Simulation summary

[r2SCAN] LaNiSn (Pnma), r2SCAN-relaxed structure, b < c < a: ballistic conductance per area (across the (111) plane) = 0.330 ×10¹⁵ S/m²
[ωB97M-V/SMD//B3LYP-D4 with no outer waters and a literature proton hydration energy] aqueous half-reaction [RuOF3(OH)(H2O)] + 2 e⁻ ⇌ [RuF3(OH)3]²⁻ (remark: this method missed its lab check; the method's mean absolute error on like measurements is 0.49 V): standard reduction potential vs SHE = 1.59 V
[PBEsol at r²SCAN's lattice] diamond cubic Si (Fd-3m), Au on Si's site next to N on Si's site, charge +1, Cs symmetry, local vibrational mode: the 2nd highest of 2: harmonic wavenumber (64-site cell, one k-point) = 628 cm-1
[PBE0-D3(BJ)//ωB97X-D3(BJ)] removal of OH from gaseous InO(OH) to leave InO (remark: not checked against measurements): bond dissociation energy at 0 K = 2.83 eV
[rev-vdW-DF2] SiCH3 adsorbate on NiSi2(111), Si-terminated: net Bader charge on the adsorbate = 0.25 e, work function change on adsorption (one adsorbate per 1.15 nm²) = -0.35 eV, highest harmonic wavenumber of the adsorbate = 3039 cm-1
[PW6B95-D3(BJ)//ωB97X-D3(BJ)] the gas-phase oxygen transfer RhCl(CO)2 + N2O → RhOCl(CO)2 + N2 (remark: the same calculation in ωB97M-V missed its lab check on activation energies): activation enthalpy at 298 K (from separated reactants, singlet path) = 121.9 kJ/mol
[HSE06 (relaxed in HSE06) + transition-state theory with r²SCAN prefactors] interstitial H in amorphous In-Ga oxide (In:Ga = 1:5), 180-atom sample no. 2 (remark: a learned potential made the glass; the activation energy is too high, to judge by measurements): log10 of the defect's diffusivity in cm²/s (at 100 °C, Fermi level at the conduction band minimum, with trapping at charge -1) = -19.5, log10 of the defect's diffusivity in cm²/s (at 200 °C, Fermi level at the conduction band minimum, with trapping at charge -1) = -15.9, log10 of the defect's diffusivity in cm²/s (at 300 °C, Fermi level at the conduction band minimum, with trapping at charge -1) = -13.5, log10 of the defect's diffusivity in cm²/s (at 400 °C, Fermi level at the conduction band minimum, with trapping at charge -1) = -11.9
[ωB97M-V//ωB97X-D3(BJ)] gas-phase dissociation GaCl2(StBu)⁺ → GaCl(StBu)⁺ + Cl (remark: not checked against measurements): dissociation energy at 0 K = 2.15 eV
[r²SCAN with HSE06 band edges] HfZrO4 (P-1), C on O's site, an ordered alloy, on the 2i site with 1 Hf + 2 Zr + 1 O neighbours at a mean 2.20 Å (remark: a further charge may be stable): highest stable charge = 6 e, lowest stable charge = -2 e
[ωB97M-V//ωB97X-D3(BJ)] gas-phase ion-pair formation e⁻ + ZnMe(OSiMe3) → ZnMe⁺ + OSiMe3⁻ + e⁻ (remark: not checked against measurements): thermochemical threshold energy at 0 K = 8.95 eV
[r²SCAN-D4/SMD//B3LYP-D4] reaction Si(OH)3-OGa(OH)2(H2O) + HF (aqueous Si–O cleavage, Ga silicate cluster model), with 3 extra explicit water molecules and 1 M etchant, via an associative route (remark: this method missed its lab check; includes the metal's uptake of water; the metal may hold too few waters; forms with a further bridge, which can be much lower, were left out): Gibbs energy of the product complex relative to the separated reactants (25 °C) = -21.1 kJ/mol
[RPBE] Si3N4 (P6_3/m), β-Si3N4 prototype, compression ∥ [2-1-10], all other σij = 0 (remark: the structure may change to another form before the highest stress): true compressive stress (at 14.5% compressive strain) = 32.9 GPa, true compressive stress (at 14.8% compressive strain) = 33.2 GPa, true compressive stress (at 15% compressive strain) = 33.8 GPa, true compressive stress (at 15.2% compressive strain) = 34.2 GPa, true compressive stress (at 15.5% compressive strain) = 35.1 GPa, true compressive stress (at 15.8% compressive strain) = 35.8 GPa
[rev-vdW-DF2] Ni/Si-terminated NiSi(111) with one Ni atom 1.7 Å below the surface replaced by P, phosphorus atom shifts off its nominal site on relaxing, crystal axes b < a < c (remark: this method missed its lab check on pure metals; a host atom moved far off its site; metastable, as the impurity lies over 1 eV lower away from the site): substitution energy (P taken from gaseous PH3 minus 3/2 H2, Ni returned to ferromagnetic solid Ni) = 1.37 eV, segregation energy (from the like site 4.0 Å deep, negative if this site is favored) = -0.89 eV
[optB88-vdW//rev-vdW-DF2] decomposition of surface-bound CH3N(C)CHCN(CH2)CH3 to surface-bound CH3N(C)CHCN(CH)CH3 and hydrogen adatom on Co(0001) (remark: not checked against measurements): reaction energy (each species adsorbed separately) = -0.14 eV
[harmonic transition-state theory on rev-vdW-DF2] reaction Si(CH3)(OC(CF3)(CHC(CF3)(O)))* → hfac* + SiCH3* on Ru(0001), hfac: hexafluoroacetylacetonate (remark: this method missed its lab check on barriers): log10 of the forward rate constant in s⁻¹ (200 °C) = 9.8, log10 of the forward rate constant in s⁻¹ (300 °C) = 10.3, log10 of the forward rate constant in s⁻¹ (400 °C) = 10.7, log10 of the backward rate constant in s⁻¹ (300 °C, per site at unit coverages) = 9.5
[LAK on r²SCAN geometries] 0.463 at.% Te-substituted Ge (Fd-3m, impurity density 2.0×10²⁰ cm⁻³), periodic charge-neutral doping, pristine r2SCAN lattice constants, SOC not included, using the L-valley conduction band edge (remark: not checked against measurements; its carriers are neither clearly free nor bound): share of the conduction band edge on Te = 1.7 %, spin splitting of the conduction band edge (minority minus majority) = 0.030 eV